formula	case	theory	remark	bond dissociation energy at 0 K [eV]
gas-phase dissociation Zr(OtBu) → Zr + OtBu	-	r2SCAN-D4//ωB97X-D3(BJ)	not checked against measurements; an atom's spin-orbit lowering may be too small	4.85
gas-phase dissociation RuEt(CO)2 → RuEt(CO) + CO	-	CCSD(T)//ωB97X-D3(BJ)	not checked against measurements	1.82
MoS<sub>3</sub> → MoS<sub>2</sub> + S (gas phase)	-	PBE0-D3(BJ)//ωB97X-D3(BJ)	not checked against measurements	4.14
gas-phase dissociation SiHMeCl2 → SiHMeCl + Cl	-	B2GP-PLYP-D3(BJ)//ωB97X-D3(BJ)	not checked against measurements	4.77
SiBr<sub>2</sub>I → SiBr<sub>2</sub> + I (gas phase)	-	B2GP-PLYP-D3(BJ)//ωB97X-D3(BJ)	not checked against measurements	1.51
gas-phase dissociation InCl(OiPr) → In(OiPr) + Cl	-	ωB97M-V//ωB97X-D3(BJ)	not checked against measurements	2.06
CF<sub>2</sub>BrI → CFBrI + F (gas phase)	-	CCSD(T)//ωB97X-D3(BJ)	not checked against measurements	4.76
the gas-phase dissociation ZrCl4(NCMe) → ZrCl4 + MeCN	NCMe: acetonitrile	ωB97M-V//ωB97X-D3(BJ)	not checked against measurements	0.72
cleavage of the RuH<sub>2</sub>(PF<sub>3</sub>)<sub>2</sub>–PF<sub>3</sub> bond in gas-phase RuH<sub>2</sub>(PF<sub>3</sub>)<sub>3</sub>	-	r2SCAN-D4//ωB97X-D3(BJ)	not checked against measurements	1.94
gas-phase dissociation SnF(dmamp) → SnF + dmamp	dmamp: 1-dimethylamino-2-methyl-2-propoxo	r2SCAN-D4//ωB97X-D3(BJ)	not checked against measurements	4.03
SiHFBr<sub>2</sub> → SiHBr<sub>2</sub> + F (gas phase)	-	CCSD(T)//ωB97X-D3(BJ)	not checked against measurements	6.54
cleavage of the TiF<sub>2</sub>–NH<sub>3</sub> bond in gas-phase TiF<sub>2</sub>(NH<sub>3</sub>)	-	CCSD(T)//ωB97X-D3(BJ)	not checked against measurements	1.25